| Formula | Space group | System | Method | Remark | E − E(FM start) [meV per Mn atom] |
|---|---|---|---|---|---|
| tetragonal TiMn2Pt | P4/mmm, No. 123 | AFM ↑↓↑↓ | MS-PBEl | doubtful | 272.4 |
| monoclinic MnSnSe4 | P2/m, No. 10 | AFM ↑↓↑↓ | rVV10 | doubtful | 36.79 |
| ZrNbMn4 | F-43m | spins up-up-down-down | DFT (r2SCAN) | doubtful | -72.11 |
| cubic LiMnAu2 | Fm-3m, No. 225 | noncoplanar tetrahedral spin state | WC | doubtful | 27.20 |
| cubic MnPtCuAl | F-43m, No. 216 | up-up-down-down spin configuration | vdW-DF2 | doubtful | 67.29 |
| monoclinic CMn2 | C2/m, No. 12 | 90° spiral magnetic order | hybrid DFT (HSE06) | doubtful: it includes the strain energy of another functional's geometry | 143.7 |
| monoclinic MnSb4Se7 | C2/m, No. 12 | 120° spiral magnetic order | DFT (r2SCAN) | doubtful | -1.491 |
| TaMnRhPt | Pmmm | spins up-up-down | DFT (LDA) | doubtful | 46.60 |